Computed values

formula & symmetry & case & theory & remark & result \\
\hline
HgZn2Te3 & Cc & - & HSE06 & - & magnetic moment 0.0 μB/atom \\
rhombohedral SrCo$_{4}$O$_{8}$ & No. 166 & - & HSE06 & the magnetic order is undecided & largest atomic moment 1.00 μB; magnetisation 0.15 T; lead of parallel spins over the best other order -1 meV per magnetic atom \\
monoclinic ordered TlI$_{0.4}$Cl$_{0.6}$ & No. 12 & - & r2SCAN+rVV10 & - & magnetic moment 0.0 μB/atom \\
norsethite BaMg(CO$_{3}$)$_{2}$ & No. 167 & - & r²SCAN & - & shear modulus 29 GPa; Young's modulus 77 GPa \\
Mg2Al2O5 & Ima2 & (010) surface & r²SCAN & - & ionization potential 6.5 eV \\
Ca2Pb3O8 & C2/m & - & r²SCAN & - & electronic permittivity by r2SCAN 4.25 \\
monoclinic CeNiPtGe$_{2}$ & No. 11 & - & r²SCAN & - & computed band gap 0.0 eV \\
cubic V$_{6}$IrSi & No. 210 & (321) surface plane & r²SCAN & - & surface energy 3.1 J/m2 \\